compound; symmetry; system; theory; remark; result
GaAl5PAs5; R3; neutral As vacancy (site 1 of 3), 24-atom cell; LDA; doubtful; "net spin magnetic moment per cell 0.000 μ_B; max. atomic spin moment m_s 0.000 μ_B"
cotunnite-type EuCl₂ (010) surface; -; 4.4 Å thick film; HSE03; -; calculated band gap 3.34 eV
rhombohedral Cu₃Si₂ (0001) surface; R-3m; 9.8 Å thick film; r2SCAN; -; calculated band gap 0.00 eV
CsCl-type LuCd; -; -; PBEsol; -; ΔH_f -0.30 eV atom⁻¹
cubic HfFe₄Pd; F-43m; -; PBEsol+DMFT; -; "largest long-lived d-shell local moment in the paramagnetic state 1.579 μ_B; largest instantaneous d-electron local moment 2.269 μ_B"
monoclinic Nb₂ZrVB₃; Cm; -; optB88-vdW; -; calculated band gap 0.00 eV
L12 TaRh3; Pm-3m; Pt substituting for Ta, 1 in 8; PBEsol; -; energy of substitution 3.11 eV
In5S8; I-4m2; neutral S vacancy (3-fold site), 26-atom cell, S-rich; HSE06; doubtful: it includes the strain energy of another functional's geometry; defect formation energy -2.05 eV
orthorhombic YCo₂In; Pmma; -; HISS; -; "DOS within ~0.2 eV of E_F 0.222 states/eV per atom; spin polarisation near the Fermi level 41.24 %; max. atomic spin moment m_s 2.131 μ_B"
tetragonal CaCo₂SiGe; I4mm; -; HSE06; -; DOS within ~0.4 eV of E_F 0.245 states/eV per atom
monoclinic Zr₂Te₃Se; Cm; -; vdW-DF3-opt2; -; volume per atom 25.2 Å^3/atom
orthorhombic Sr₂PtPd₃Si₄; C222; -; PBEsol; -; DOS within ~0.4 eV of E_F 0.476 states/eV per atom